First-principles data

Task: estimate the RPBE//r2SCAN+rVV10 result for the reaction O-H* + SiMe3(OMe) + NH3 → O-SiMe3* + MeOH + NH3 (first ligand exchange) on α-cristobalite SiO2(101) with 4.9 single silanols per nm² (1.63 nm² cell) (remark: not checked against measurements).
Answer: E_coads of both molecules before reaction, negative = bound -0.34 eV, E_rxn (separated products vs. separated reactants) -0.08 eV, energy change from the separated reactants to the separated products, at the energetically preferred site found -0.09 eV, pre-desorption reaction energy, from separated reactants to adsorbed products 0.00 eV and total desorption energy of the two gaseous products -0.08 eV